[LDA] O1-nickel dioxide, +0.8% uniaxial strain along [1-100] (remark: doubtful: it relaxed to a cell whose proportions differ from the given one's by over 8%): strain energy = 0.602 meV per atom, uniaxial normal stress (compression negative) = 2.686 GPa
[MACE-MPA-0 (machine-learned potential)] trigonal Cd3HgS2Te2 [P3m1], -1% uniaxial strain along [0001]: strain energy = 0.482 meV per atom, uniaxial normal stress (compression negative) = -0.486 GPa
[PET-OMAD-S (machine-learned potential)] tetragonal In3BN2P2 [P-4m2], +0.75% biaxial strain in the (001) plane: strain energy = 0.916 meV per atom, average in-plane stress (σ_xx + σ_yy)/2 (tensile > 0) = 1.131 GPa
[CHGNet 0.3.0 (machine-learned potential)] Pt8NiPd [P4/m], -1.6% biaxial strain in the (001) plane: strain energy = 2.311 meV per atom, average in-plane stress (σ_xx + σ_yy)/2 (tensile > 0) = -1.284 GPa
[r²SCAN] K2NiF4-type barium orthostannate, +0.5% uniaxial strain along [001]: strain energy = 0.192 meV per atom, uniaxial normal stress (compression negative) = 0.786 GPa
[r²SCAN] trigonal KNaCu2Se2 [P-3m1], -3% biaxial strain in the (0001) plane, other dimensions held: strain energy = 22.42 meV per atom, average in-plane stress (σ_xx + σ_yy)/2 (tensile > 0) = -5.930 GPa
[PBEsol] rhombohedral In7As2Sb5 [R3m], +1.5% uniaxial strain along [11-20]: strain energy = 1.131 meV per atom, uniaxial normal stress (compression negative) = 0.737 GPa
[PET-MAD-S 1.6 (machine-learned potential)] monoclinic Ag2ZnSiO4 [Pc], +3% biaxial strain in the (001) plane, other dimensions held: strain energy = 14.44 meV per atom, average in-plane stress (σ_xx + σ_yy)/2 (tensile > 0) = 5.745 GPa
[PET-OMAD-S (machine-learned potential)] tetragonal Ti2Rh [I4/mmm], -3.6% biaxial strain in the (001) plane: strain energy = 25.84 meV per atom, average in-plane stress (σ_xx + σ_yy)/2 (tensile > 0) = -7.279 GPa
[MACE-MPA-0 (machine-learned potential)] tetragonal Cr2Mn3Al [P4/mmm], +3% biaxial strain in the (001) plane: strain energy = 19.25 meV per atom, average in-plane stress (σ_xx + σ_yy)/2 (tensile > 0) = 8.200 GPa
[PBEsol] rock-salt strontium oxide, -1.6% biaxial strain in the (001) plane: strain energy = 6.337 meV per atom, average in-plane stress (σ_xx + σ_yy)/2 (tensile > 0) = -3.731 GPa
[PBEsol] Rb2Cu2HfS4 [C222], +1.5% uniaxial strain along [001]: strain energy = 1.180 meV per atom, uniaxial normal stress (compression negative) = 1.073 GPa